Within r²SCAN, an O atom (bonded to 3 In and 1 Zn; 2.71 Å from the defect) at an O vacancy (charge 0; the missing O was bonded to 2 In and 2 Zn; nearest metals In at 1.8 Å, In at 2.2 Å, Zn at 2.5 Å and Zn at 2.6 Å) in amorphous InGaZnO4 of low density (5.24 g/cm³) (remark: not checked against measurements; a learned potential made the glass; with the core hole its sign may differ) is found to have an O 1s BE shift (initial state only) vs. mean O BE of the defect-free film of 0.57 eV and an initial-state O 1s core-level shift (CLS) from the same atom's binding energy in the pristine structure of 0.04 eV.